First-principles data

freestanding Hf₀.₅Zr₀.₅O₂ membrane with (110) faces and 12 cation layers, derived from the tetragonal P42/nmc polymorph, indices based on a 3.6 × 3.6 × 5.2 Å unit cell, layered Hf/Zr ordering, bare surfaces
functional: r2SCAN+rVV10
remark: this method missed its lab check; it may have no barrier to the lower form; only metastable
cation layer 1–2 spacing change vs. bulk (layer 1 at surface, avg. of both sides): 5.1 %
cation layer 2–3 spacing change vs. bulk (layer 1 at surface, avg. of both sides): 4.6 %
cation layer 3–4 spacing change vs. bulk (layer 1 at surface, avg. of both sides): 1.8 %
cation layer 4–5 spacing change vs. bulk (layer 1 at surface, avg. of both sides): 1.2 %
cation layer 5–6 spacing change vs. bulk (layer 1 at surface, avg. of both sides): 0.1 %
cation layer 6–7 spacing change vs. bulk (layer 1 at surface, avg. of both sides): 0.1 %